- acetic acid adsorbed on fluorinated wurtzite ZnO(0001), with 5.6 bridging F per nm², coverage 0.92 per nm², reacted: split into C2H3O2 (on Zn) and H (on F), 1 O-H bond opened: HSE06-D3//r2SCAN+rVV10 (remark: not checked against measurements; the slab has an unscreened polarization field; other products may be lower) adsorption energy of the reacted state relative to the gas-phase molecule (negative if exothermic) -1.82 eV